Sr2Pd6Sn [C2/m] / r2SCAN / heat of formation: -0.60 eV per atom
Ra4SrH10 [R-3m] / r2SCAN / heat of formation: -0.51 eV per atom
Mn3TiO8 [P6_3mc] / r2SCAN+U / heat of formation: -2.15 eV per atom
Ti4V2Mo [R-3m] / r2SCAN / heat of formation: -0.02 eV per atom
K2Ag2TeSe4 [C2/m] / r2SCAN+rVV10 / heat of formation: -0.56 eV per atom
ScAlPo3 [Ama2] / r2SCAN+rVV10 / heat of formation: -0.67 eV per atom
Cs3KMg2I8 [P-3m1] / r2SCAN+rVV10 / heat of formation: -1.49 eV per atom
Hf2Ni3Au [P4mm] / r2SCAN / heat of formation: -0.47 eV per atom
Tl2CaMgCl6 [C2/m] / r2SCAN+rVV10 / heat of formation: -2.01 eV per atom
Li3Ce2NpS6 [C2/m] / r2SCAN / heat of formation: -2.00 eV per atom
RbTbCdBr6 [P-31c] / r2SCAN+rVV10 / heat of formation: -1.74 eV per atom
Rb3Ag2NiCl9 [P-3m1] / r2SCAN+U+rVV10 / heat of formation: -1.36 eV per atom